First-principles data

AlGe2As [Pmm2] was studied in r2SCAN+rVV10, where its E_f equals -0.25 eV per atom.

Within r2SCAN, ThOs2P2 [P3221] is found to have an E_f of -0.92 eV per atom.

Pd3Zn23 [Pm] was studied in r2SCAN, where its E_f equals -0.18 eV per atom.

Within r2SCAN+rVV10, Ba3CoO5 [P4/ncc] is found to have an E_f of -2.48 eV per atom.

Within r2SCAN+rVV10, InAlSi2Se6 [I4/mcm] is found to have an E_f of -0.60 eV per atom.

Within r2SCAN, orthorhombic Lu2O2Te [Pnma] is found to have an E_f of -2.96 eV per atom.

Within r2SCAN, triclinic MnAl30SiO48 [P1] is found to have an E_f of -3.14 eV per atom.

orthorhombic CdInCl3 [Pnma] was studied in r2SCAN+rVV10, where its E_f equals -1.27 eV per atom.

rhombohedral CuSb2Te [R-3m] was studied in r2SCAN+D4, where its E_f equals -0.01 eV per atom.

Within r2SCAN+U, orthorhombic Tl2CoTeO7 [Imma] is found to have an E_f of -1.08 eV per atom.

Within r2SCAN, SrIr4Al2Si2 [I4/mmm] is found to have an E_f of -0.97 eV per atom.

Within r2SCAN+rVV10, olivine-type CaYGaO4 is found to have an E_f of -3.15 eV per atom.